{"compound": "hexagonal Sc₃In", "space_group": "P6₃/mmc, #194", "method": "DFT-r2SCAN", "lowest optical-branch frequency at the BZ center (negative for an imaginary mode) [1/cm]": 85.76}
{"compound": "Cs₂FeF₅", "space_group": "P4/mmm, #123", "method": "DFT-HSE06", "volume per atom [Å³/atom]": 23}
{"compound": "GeTiO₄", "space_group": "Cc, #9", "system": "biaxial ε∥ = -2%, (100) plane", "method": "PBEsol+DMFT", "largest persistent d-electron local moment in the paramagnet [Bohr magnetons]": 0.000, "largest equal-time local magnetic moment of any d shell [Bohr magnetons]": 1.202}
{"compound": "Fe₃Al₂Ge", "space_group": "P3̄m1, #164", "system": "lattice fixed to that of Fe₃Al₂Si", "method": "WC", "total magnetic moment per atom [μ_B/atom]": 0.2}
{"compound": "CoPt₂Ni", "space_group": "P2/m, #10", "system": "biaxial ε∥ = -1.2%, (001) plane", "method": "EAM (force field)", "remark": "without LO-TO splitting", "highest optical phonon frequency at Γ [1/cm]": 263}
{"compound": "NbFeIr₆", "space_group": "P6̄m2, #187", "method": "DFT-HSE06", "remark": "not the ground state", "density of electronic states g(E) within roughly 0.4 eV on either side of the Fermi level [states/eV per atom]": 0.416, "spin polarization P close to the Fermi level [%]": 13.02, "G_VRH [GPa]": 180.2, "E_Hill [GPa]": 458.2, "highest Gamma-point phonon wavenumber of the calculated cell [1/cm]": 216.6, "largest on-site spin moment [Bohr magnetons]": 3.663}
{"compound": "HgPbS", "space_group": "P3m1, #156", "method": "DFT-r2SCAN", "volume per atom [Å³/atom]": 29}
{"compound": "BaInZn₂Ge", "space_group": "Imm2, #44", "method": "HSEsol", "density of electronic states g(E) within roughly 0.2 eV on either side of the Fermi level [states/eV per atom]": 0.197}
{"compound": "SrBaNBr", "space_group": "R3̄m, #166", "method": "DFT-r2SCAN", "remark": "without LO-TO splitting", "highest optical phonon frequency at Γ [1/cm]": 424}
{"compound": "Sc₆CoPtCu₄", "space_group": "C2/m, #12", "method": "SevenNet-l3i5 (machine-learned potential)", "isotropic aggregate VS [km s⁻¹]": 2.294, "ΘD (elastic) [K]": 298.2}
{"compound": "Ga₂SbS₄", "space_group": "I4/m, #87", "method": "DFT-HSE06", "lowest optical-branch frequency at the BZ center (negative for an imaginary mode) [1/cm]": -42.68}
{"compound": "LaYO2", "space_group": "R-3m", "method": "DFT (LDA)", "remark": "without LO-TO splitting", "highest optical phonon frequency at Γ [1/cm]": 590}